Calculated properties

PET-OMat-S (machine-learned potential) run on CaGaSbS in R3m finished: shear modulus (Hill average) = 10.52 GPa, Young's modulus (Hill average) = 28.94 GPa, elastic constant C11 = 62.48 GPa, elastic constant C12 = 28.82 GPa, elastic constant C13 = 26.42 GPa, elastic constant C33 = 59.59 GPa